K₂SnSe₃ [P1̄]
functional: r²SCAN
depth of the self-trapped hole's level: 1.66 eV
hole self-trapping energy: 0.53 eV

Hf6CO [P-31c], (11-22) surface
functional: r2SCAN+rVV10
surface energy: 2.35 J/m2

TiReSi [P6̄2m]
functional: r²SCAN
mean energy of a set of vacancies: 2.81 eV

BiAuO₂ [C2/c]
functional: r²SCAN
net moment: 0.00 μB/atom

Co₂AlSi₂ [P3̄m1]
functional: LDA
energy of formation: -0.67 eV/atom

CaPbAl4O8 [Imm2]
functional: r2SCAN+rVV10
mean electron mass: 1.64 m_e

MgPt5 [Cmmm], (151) surface
functional: r²SCAN
work function: 5.08 eV

Ca₇Zn₂₄GeO₃₂ [P1]
functional: MS2
volume: 12.9 Å³/atom

Cd₂ZnSe₂S [Cmc2₁]
functional: HSE06+D3
net moment: 0.00 μB/atom

CrGe₂(101̄1) surface [P6₂22], spin polarisation off
functional: GGA-PBEsol
surface energy: 1.32 J/m2

Ge₄SeS₃ [P1̄], Cl-for-Se substitution
functional: r2SCAN+rVV10, against HSE06's band edges
defect's donor level, below the conduction-band bottom: 0.28 eV
defect's acceptor level, above the valence-band top: 1.35 eV
defect's deepest level, from the nearer band edge: 0.28 eV

Cr2SiO8 [P-3]
functional: r2SCAN+rVV10
shear modulus: 31 GPa
Young's modulus: 72 GPa

Ca3AsP2 [P-62m]
functional: r²SCAN
electronic permittivity by r2SCAN: 7.65

Y₂Cu₂Pb(201) surface [P4/mbm]
functional: r²SCAN
remark: on (201), O next to Y, H to Cu and Y
barrier to splitting adsorbed H2O in r2SCAN: 0.25 eV
transition-state energy for splitting H2O in r2SCAN: -0.7 eV
energy of H2O's fragments side by side in r2SCAN: -2.38 eV

Mn₃C₂ [R3̄c]
functional: r²SCAN
net moment: 1.35 μB/atom

Ca₂VO₃ [C2/m]
functional: HSE06
calculated least direct gap: 3.52 eV
density: 4.04 g/cm³
energy above competing phases: 28 meV/atom